With DD-PBE0 on r²SCAN+rVV10 geometries, we obtain for perovskite SrZrO3 with 1 N for O and 1 F for O in 8 formula units (lowest arrangement found, stress-free, space group P1) (remark: not checked against measurements) a computed band gap of 5.08 eV.
With HSE06 on r²SCAN+rVV10 geometries, we obtain for Al,Si-codoped polar orthorhombic (Pca2_1) ZrO2 with Al on 6.25% and Si on 3.12% of the cation sites and compensating vacancies on 1.56% of the O sites (stress-free, Zr29Al2SiO63 SQS supercell, one configuration) (remark: not checked against measurements; the polar phase is strongly distorted) a computed band gap (counting any defect levels) of 5.18 eV.
With LDA, we obtain for a (101) superlattice of rutile TiO2 and GeO2 (3 and 1 cation planes in turn, stress-free, space group P21/c) (remark: not checked against measurements) a computed band gap of 1.91 eV.
Calculations on perovskite CaTiO3 with 1 Mg and 2 Nb both substituting for Ti per 8 formula units (most stable of the configurations tested, unstressed, P1 space group) with DD-PBE0 on r²SCAN+rVV10 geometries (remark: not checked against measurements) yield a computed band gap of 3.95 eV.
Calculations on a Pbcn-phase HfO2 supercell with substitutional doping of 3.12 Al per 100 cations and 1.56 H per 100 anions (stress-free, Hf31AlO63H SQS supercell, one configuration) with HSE06 on r²SCAN+rVV10 geometries (remark: not checked against measurements) yield a computed band gap (counting any defect levels) of 6.24 eV.
Calculations on Sr+Ti co-substituted AlN in the zinc blende structure (cation site fractions: Sr 4.17%, Ti 4.17%) (stress-free, Al44Sr2Ti2N48 SQS supercell, one configuration) with HSE06 on r²SCAN+rVV10 geometries (remark: this method missed its lab check) yield a computed band gap (counting any defect levels) of 2.83 eV.
With HSE06 on r²SCAN+rVV10 geometries, we obtain for lithium and hafnium co-doped AlN, rocksalt phase, at 12.5% and 25% of the cation sites, respectively (stress-free, Al30Hf12Li6N48 SQS supercell, one configuration) (remark: this method missed its lab check) a computed band gap (counting any defect levels) of 2.01 eV.
With GGA-PBEsol, we obtain for anatase-type TiO2 with Ti-site co-doping by 3 V and 1 Li per 16 formula units (most stable of the configurations tested, unstressed, P1 space group) (remark: not checked against measurements) a computed band gap of 1.91 eV.
With HSE06 on r²SCAN+rVV10 geometries, we obtain for polar o-HfO2 with 6.25% of the cations replaced by Sc and 1.56% of the O sites left vacant as compensation ((111) layer biaxially strained by +1%, one Hf30Sc2O63 quasirandom cell, no configurational averaging) (remark: not checked against measurements) a computed band gap (counting any defect levels) of 5.10 eV.
With r²SCAN+rVV10, we obtain for non-polar orthorhombic HfO2 (space group Pbcn) co-doped with 9.38 cat.% Al and 9.38 cat.% P (stress-free, Hf26Al3P3O64 SQS supercell, one configuration) (remark: not checked against measurements) a computed band gap (counting any defect levels) of 4.40 eV.
With HSE06 on r²SCAN+rVV10 geometries, we obtain for perovskite BaTiO3 with 1 Mg and 1 W both substituting for Ti per 8 formula units (stress-free Cm structure, most stable atomic arrangement found) (remark: not checked against measurements) a computed band gap of 2.98 eV.
Calculations on Pca21-phase HfO2 with strontium on 3.12% of its cation sites, 1.56% of its O sites vacant to compensate and a further 3.12% vacant without compensation (stress-free, one Hf31SrO61 SQS, most favourable unconstrained ferroelectric reversal path identified in a cell of 32 f.u.) with HSE06 on r²SCAN+rVV10 geometries (remark: the saddle is unconfirmed) yield a computed band gap (at the transition state) of 2.25 eV.
With HSE06 on r²SCAN+rVV10 geometries, we obtain for an antiparallel bilayer of GaSe-type AlS on PtS2 in AbC BaaB stacking (sites lettered from the bottom, anions in capitals, strained to a common lattice) (remark: not checked against measurements) a computed band gap of 2.27 eV.
With GGA-PBEsol, we obtain for the P21/c monoclinic phase of Hf0.5Zr0.5O2 with N dopants at 3.12% of anion sites and charge-neutralizing O vacancies at 1.56% of sites (epitaxial constraint: polar phase (111), biaxial strain -2%, orientation of lowest energy for this phase, 1 SQS, Hf16Zr16O61N2) (remark: not checked against measurements; the monoclinic phase is strongly distorted) a computed band gap (counting any defect levels) of 3.42 eV.
Calculations on polar orthorhombic (Pca21) ZrO2 with Nd on 6.25% of the cation sites and compensating vacancies on 1.56% of the O sites ((111) film at 0% biaxial strain, one quasi-random Zr30Nd2O63 cell, uniform polarization reversal with the polar and spacer layers swapping roles) with HSE06 on r²SCAN+rVV10 geometries (remark: 4f levels left out) yield a computed band gap (at the transition state) of 5.04 eV.
With HSE06 on r²SCAN+rVV10 geometries, we obtain for polar orthorhombic (Pca21) ZrO2 with Sr on 3.12% of the cation sites and Mo on 3.12% of the cation sites (stress-free, one quasi-random Zr30SrMoO64 cell) (remark: not checked against measurements) a computed band gap (counting any defect levels) of 3.13 eV.